r2SCAN+rVV10 predicts that the reaction SiH3* → SiH2* + H* (decomposition of an adsorbed fragment; the group's H moves to a surface P atom that is three or more bonds from its site, and its Si atom bonds to a surface In atom that is two bonds from its site) at two bonded surface atoms (In-SiH3 and P-H) on otherwise uncovered (110) surface of InP (lateral cell area of 1.47 nm²) (remark: not checked against measurements) has an E$_{rxn}$ of 0.62 eV and a ΔE to the best-site product found of 0.31 eV. RPBE//rev-vdW-DF2 predicts that the reaction [CH3][N]1[SiH2]2[N]([CH3])[C]12[CH3]* → cyclo[C(CH3)(NCH3)N(CH3)SiH2]* on Ni/Si-terminated NiSi(010) (axes b < a < c) (remark: not checked against measurements; a bond is so stretched that an adsorbate may be little more than its pieces) has a reaction energy with each species adsorbed separately of 0.51 eV. r2SCAN+rVV10//rev-vdW-DF2 gives the reaction Al(C2H5)2* + NiCl2* → Al(C2H5)2Cl* + NiCl* on Al-terminated NiAl(100) (remark: this method puts whole depositions too far uphill) a reaction energy with each species adsorbed separately of 0.21 eV. HSE06-D3(BJ)//r2SCAN+rVV10 predicts that the etch step (*C)3Si• + CCl4(g) → (*C)3SiCl + CCl3(g) (the dangling bond taking Cl from CCl4) on 4H-SiC(0001):H (1 H per top Si) (0.98 nm² slab model) (remark: not checked against measurements; on the hexagonally stacked one of this polytype's two terraces) has a reaction energy ΔE$_{r}$ (free reactants → free products) of -2.10 eV, a final-state energy relative to the separated reactants (products still adsorbed) of -2.46 eV and a desorption energy of the gas-phase product of 0.36 eV. rev-vdW-DF2 gives Al–Cl bond cleavage in adsorbed Al(N(CH$_{3}$)$_{2}$)Cl to give adsorbed Al(N(CH$_{3}$)$_{2}$) and Cl on Al/Ru-terminated RuAl(110) (remark: this method puts whole depositions too far uphill) a reaction energy with each species adsorbed separately of 0.25 eV. HSE06-D3(BJ)//r2SCAN+rVV10 gives the etch step (*Br)(*OH)GaBr2 → the surface without it + GaBr3(g) (GaBr3 leaving; once the site has reacted with 3 HBr) on clean a-InGaZnO$_{4}$ surface (reacting Ga: initial d(Ga-O) = 1.93 Å, d(Ga-Br) = 2.28, 2.28, 2.39 Å, 1.93 Å bond broken, 1.16 nm² supercell) (remark: not checked against measurements; one patch of a glass that a learned potential made) a net energy change of the reaction ending in isolated products of 2.44 eV and a desorption energy of the gas-phase product of 2.43 eV. HSE06-D3(BJ)//r2SCAN+rVV10 gives the reaction O-Mn(C5H5)* + H2 → O-MnH* + CpH (co-reactant's ligand exchange; following O-H* + MnCp2 → O-Mn(C5H5)* + CpH; the grafted Mn is bonded to one O and one OH of the surface) on α-cristobalite SiO$_{2}$(101) with 4.9 single Si-OH groups per nm² (lateral cell area of 1.63 nm²) (remark: not checked against measurements; a second program differs on some of this step's energies; the reference surface isn't in its lowest form; the reference surface relaxed to a lower form) a net reaction energy including product desorption, from separated reactants to separated products of 1.12 eV, a reaction energy excluding product desorption (separated reactants to adsorbed products) of 0.41 eV and a desorption energy of the gaseous product of 0.70 eV. rev-vdW-DF2 gives the reaction H2O2* → 2 OH* on Ir(111) precovered with 1.9 hfac per nm² (1.61 nm² cell, hfac: hexafluoroacetylacetonate) (remark: not checked against measurements; an adsorbed state may be short-lived; the layer rearranges into a higher form than its reference, and a lower one may exist) a reaction energy with each species adsorbed separately of -2.31 eV. r2SCAN on r2SCAN+rVV10 geometries predicts that the reaction Sn-O + HF → Sn-F + H-O of one molecule with one Sn-O bond in ZnSnO$_{3}$ (amorphous) (single reaction site chosen for low E$_{product}$, 2.03 Å bond, first shell of attacked Sn: 5 O, of leaving O: 3 Sn, θ at O = 114° and 144° relative to the bond) (remark: the same calculation in r2SCAN+rVV10 missed its lab check on reaction energies; a learned potential made the glass; other bonds change too; the search is unsure in glasses with a metal; the molecule splits at another bond first; the attacked bond doesn't fully break) has a reaction energy relative to the gas-phase molecule and the pristine glass (negative = exothermic) of -0.83 eV. r2SCAN+rVV10 predicts that the reaction Si-C + HCl → Si-Cl + H-C of one molecule with one Si-C bond in SiOCN (amorphous, 11 at% H, model formula Si$_{40}$O$_{40}$N$_{18}$C$_{10}$H$_{14}$) (one typical bond, r(Si–C) = 2.02 Å, CN(attacked Si) = 2 O + 2 C, CN(leaving C) = 4 Si, θ at C = 100°, 110°, 122° relative to the bond) (remark: this method missed its lab check on reaction energies; the glass is a bond-switching model; other bonds change too) has a reaction energy relative to the gas-phase molecule and the pristine glass (negative = exothermic) of -0.96 eV. r2SCAN on r2SCAN+rVV10 geometries gives the reaction Si-O + H2 → Si-H + H-O of one molecule with one Si-O bond in Si$_{4}$O$_{5}$N$_{2}$ (amorphous) (for one representative 1.63 Å Si–O bond, attacked Si coordinated by 2 O and 2 N, leaving O by 2 Si, Si–O–Si angle 152°) (remark: the same calculation in r2SCAN+rVV10 missed its lab check on reaction energies; a learned potential made the glass) a reaction energy relative to the gas-phase molecule and the pristine glass (negative = exothermic) of 2.22 eV. RPBE//rev-vdW-DF2 gives the reaction Sc(MeCp)* + H* → Sc* + MeCpH* on Sc/Si-terminated ScSi(010) (axes c < a < b) (MeCpH: 1-methylcyclopentadiene) (remark: this method puts whole depositions too far uphill) a reaction energy with each species adsorbed separately of 2.02 eV. r2SCAN+rVV10//rev-vdW-DF2 predicts that the reaction ZrBr4* + H* → ZrBr3* + HBr* on Al-terminated D023-ZrAl3(110) (remark: this method puts whole depositions too far uphill) has a reaction energy with each species adsorbed separately of 2.46 eV. r2SCAN on r2SCAN+rVV10 geometries predicts that the reaction C=C + HBr → C(Br)-CH of one molecule with one C=C bond in a-C:H with 36 at.% H (modeled as C$_{96}$H$_{54}$) (typical C=C bond (1.32 Å) whose attacked C has 3 C neighbours and whose other C has 3 C neighbours angled at 116° and 126° to the bond) (remark: the same calculation in r2SCAN+rVV10 missed its lab check on reaction energies; the glass is a bond-switching model) has a reaction energy relative to the gas-phase molecule and the pristine glass (negative = exothermic) of 2.20 eV. optB88-vdW//rev-vdW-DF2 gives the surface reaction CH$_{3}$CCH_ads → CH$_{3}$CC_ads + H_ads on single-crystal W(110) (remark: not checked against measurements) a reaction energy with each species adsorbed separately of 0.00 eV. optB88-vdW//rev-vdW-DF2 gives *CH$_{3}$CH$_{2}$I → *CH$_{2}$CH$_{2}$I + *H on Mo(110) predosed with bromine to 5.3 atoms nm⁻² (lateral cell area: 1.12 nm²) (remark: not checked against measurements; the layer rearranges into a higher form than its reference, and a lower one may exist; an adsorbed state may be short-lived) a reaction energy with each species adsorbed separately of 0.17 eV. HSE06-D3(BJ)//r2SCAN+rVV10 predicts that the reaction C(CH3)3* → H* + CH2C(CH3)2(g) (β-hydride elimination; the group's β H atom goes to a surface As atom that is two bonds from its site) at the two atoms of one dimer (As-C(CH3)3 and bare As) on otherwise clean GaAs(001)-c(4×4)β (the dimer is the middle one of its block, 1.28 nm² cell) (remark: not checked against measurements; other bonds change too) has a ΔE to the non-interacting products (reaction energy) of 1.30 eV, a ΔE$_{r}$ to the adsorbed product state, prior to desorption of 0.84 eV and a desorption energy of the gaseous product of 0.46 eV. r2SCAN+rVV10//rev-vdW-DF2 predicts that the reaction Cu(CF2C(O)CHC(CF3)O)(cod)* → Cu(CF2C(O)CHC(CF3)O)* + cod* on Al/Cu-terminated η2-CuAl(001) (axes b < c < a) (cod: 1,5-cyclooctadiene) (remark: this method puts whole depositions too far uphill) has a reaction energy with each species adsorbed separately of -0.25 eV. rev-vdW-DF2 gives the reaction Hf(NH)I4* → Hf(HI)NI3* on Hf/N-terminated HfN(100) (remark: this method puts whole depositions too far uphill) a reaction energy with each species adsorbed separately of 1.98 eV. RPBE//r2SCAN+rVV10 gives the etch step *TiF + *O + HF(g) + H2O(g) → *TiF-F + *O-H + H2O(g) (HF splitting its H-F bond over TiF and O, with H2O as the proton's relay) on fluorinated rutile TiO2(110), with 5.2 terminal F and 5.2 bridging F per nm² (1.15 nm² cell) (remark: not checked against measurements; an adsorbed atom ends beneath the surface; other bonds change too; sensitive to the slab's thickness; the surface is metastable, as it has a lower form) a best-site net reaction energy including product desorption, relative to the separated reactants of 0.00 eV. RPBE//rev-vdW-DF2 gives the reaction SiCH3* + H* → CH4* + Si* on Si/Ti-terminated C54-TiSi2(131) (axes a < b < c) (remark: not checked against measurements) a reaction energy with each species adsorbed separately of -0.25 eV. PBE0-D3(BJ) on r2SCAN+rVV10 geometries gives the reaction Si-O + NH3 → Si-NH2 + H-O of one molecule with one Si-O bond in amorphous SiO_x (x = 1.5) in a supercell of composition Si$_{44}$O$_{66}$ (site-averaged over 3 representative bonds) (remark: the same calculation in r2SCAN+rVV10 missed its lab check on reaction energies; the glass is a bond-switching model) a reaction energy relative to the gas-phase molecule and the pristine glass (negative = exothermic) of 1.15 eV. RPBE//rev-vdW-DF2 gives splitting of chemisorbed MoOI$_{4}$ into adsorbed MoOI$_{3}$ and an iodine adatom on Si-terminated Mo$_{5}$Si$_{3}$(110) (remark: this method puts whole depositions too far uphill) a reaction energy with each species adsorbed separately of -1.24 eV. rev-vdW-DF2 predicts that the reaction cyclo[C(CHCH)CH(O)CHCHCH]* + O* → cyclo[C(CHC)CH(O)CHCHCH]* + OH* on Rh(100) (remark: not checked against measurements) has a reaction energy with each species adsorbed separately of -0.05 eV. r2SCAN+rVV10 predicts that the reaction O-H* + Hf(NMe2)4 → O-Hf(NMe2)3* + HNMe2 (first ligand exchange) on hydroxyl-covered β-Ga$_{2}$O$_{3}$(010) surface bearing 5.8 terminal and 5.8 bridging OH groups nm⁻² (lateral cell area of 1.37 nm²) (remark: not checked against measurements; a surface atom is also pulled from its site; other bonds change too) has a net reaction energy including product desorption, from separated reactants to separated products of -1.67 eV and a desorption energy of the gaseous product of 0.96 eV. RPBE//rev-vdW-DF2 gives the reaction Ni(tmeda)(C2H5)Cl* → Ni(tmeda)(C2H4)Cl* + H* on Al-terminated Ni2Al3(10-11) (tmeda: tetramethylethylenediamine) (remark: this method puts whole depositions too far uphill; a bond is so stretched that an adsorbate may be little more than its pieces; a pose with a barely broken bond is lower) a reaction energy with each species adsorbed separately of 0.29 eV. optB88-vdW//rev-vdW-DF2 gives the loss of one H atom from adsorbed CH$_{3}$CH$_{2}$CH$_{2}$ to the Si/Ti-terminated Ti$_{5}$Si$_{3}$(0001) surface, leaving CH$_{3}$CH$_{2}$CH* and H* (remark: not checked against measurements; the program warned about an electronic state) a reaction energy with each species adsorbed separately of -0.71 eV. PBE0-D3(BJ) on r2SCAN+rVV10 geometries gives the reaction La-O + NH3 → La-NH2 + H-O of one molecule with one La-O bond in amorphous La2O3 (at one 2.34 Å bond picked as typical, with the attacked La bonded to 7 O, and the leaving O to 4 La at angles of 96°, 102° and 102° to the bond) (remark: the same calculation in r2SCAN+rVV10 missed its lab check on reaction energies; a learned potential made the glass; other bonds change too; the search is unsure in glasses with a metal; the attacked bond doesn't fully break) a reaction energy relative to the gas-phase molecule and the pristine glass (negative = exothermic) of 0.05 eV. PBE0-D3(BJ) on r2SCAN+rVV10 geometries predicts that the reaction Si-Si + HBr → Si-Br + H-Si of one molecule with one Si-Si bond in a-Si:H with 10 at.% H (H$_{12}$Si$_{108}$ model) (one bond picked for low E$_{TS}$, r = 2.33 Å, attacked Si coordination: 4 Si, leaving Si coordination: 4 Si at 89°/111°/134° to the bond) (remark: the same calculation in r2SCAN+rVV10 missed its lab check on reaction energies; a learned potential made the glass; other bonds change too; some cells of the glass have a lower form; the attacked bond doesn't fully break) has a reaction energy relative to the gas-phase molecule and the pristine glass (negative = exothermic) of -0.50 eV. r2SCAN+rVV10//rev-vdW-DF2 gives the bond-breaking step Si(CH$_{3}$)$_{2}$(CHCH$_{2}$)* → Si(CH$_{3}$)(CHCH$_{2}$)* + CH$_{3}$* on the Al/Cu-terminated (101) slab of θ-CuAl$_{2}$ (remark: not checked against measurements; the surface itself rearranges) a reaction energy with each species adsorbed separately of 0.26 eV. optB88-vdW//rev-vdW-DF2 gives the reaction H2* → 2 H* on Al/Ir-terminated IrAl(110) precovered with 8.8 CH3 per nm² (1.02 nm² cell) (remark: not checked against measurements) a reaction energy with each species adsorbed separately of -0.51 eV. rev-vdW-DF2//r2SCAN+rVV10 predicts that the etch step (*Ge)2(*GeH)GeH + F2(g) → (*Ge)2(*GeH)GeF + HF(g) (F2 replacing H) on Ge(100)-(2×1):H with one H per dimer atom (1.28 nm² slab model) (remark: not checked against measurements) has a reaction energy ΔE$_{r}$ (free reactants → free products) of -5.82 eV.